{"formula": "Ca5P3O12F (0001) (P63/m) with a TbHg (111) (Pm-3m) overlayer", "xc": "r²SCAN+rVV10", "remark": "this method failed a lab check: work of separation", "W_sep [J m⁻²]": 1.24}
{"formula": "CaCN2 (01-12) (R-3m) with a Hf3Si2 (100) (P4/mbm) overlayer", "xc": "r²SCAN+rVV10", "remark": "this method failed a lab check: work of separation", "W_sep [J m⁻²]": 1.20}
{"formula": "InAs (111)A (F-43m) with a MoS2 (0001) (R3m) overlayer", "xc": "r²SCAN+rVV10", "W_sep [J m⁻²]": 0.36, "closest atomic contact across the interface [angstrom]": 3.20, "interface dipole barrier [eV]": 0.51}
{"formula": "PbSe (100) (Fm-3m) with a ScRh3 (100) (Pm-3m) overlayer", "xc": "r²SCAN+rVV10", "remark": "this method failed a lab check: work of separation", "W_sep [J m⁻²]": 2.29}
{"formula": "V (110) coating on SnO2 (100) (rutile structure)", "xc": "r²SCAN+rVV10", "remark": "the interface didn't stay intact; this method failed its lab check", "W_sep [J m⁻²]": 4.89, "work of adhesion (limited to the metal's work of cohesion) [J m⁻²]": 4.89, "angle of contact [°]": 48}
{"formula": "GeTe (11-20) (R3m) with a PbBrF (001) (P4/nmm) overlayer", "xc": "r²SCAN+rVV10", "W_sep [J m⁻²]": 0.32, "closest atomic contact across the interface [angstrom]": 3.42, "interface dipole barrier [eV]": 0.05}
{"formula": "Ru (0001) coating on Si2N2O (010) (sinoite structure)", "xc": "r²SCAN+rVV10", "remark": "this method failed its lab check", "W_sep [J m⁻²]": 2.61, "work of adhesion (limited to the metal's work of cohesion) [J m⁻²]": 2.61, "angle of contact [°]": 101}
{"formula": "PtSi (101) (Pnma) with a MoO2 (100) (P42/mnm) overlayer", "xc": "r²SCAN+rVV10", "W_sep [J m⁻²]": 1.26, "closest atomic contact across the interface [angstrom]": 1.65, "ΔΦ (MoO2 relative to PtSi) [eV]": 1.06}